compound	case	method	kinetic energy of the SiF along the normal (at 101.93 fs) [eV]	kinetic energy of the SiF along the normal (at 124.7 fs) [eV]
F-terminated Si(100)-(2×1) (one F per dimer atom)	recoil ejection of SiF from the surface, kick along the outward normal to the group SiF as a whole, which has 3 Si-Si bonds to the surface and whose Si lies 1.51 Å below the highest atom, 1.18 nm² cell at 0 K, one trajectory after a recoil of 8.553 eV	r2SCAN molecular dynamics	1.18	0.95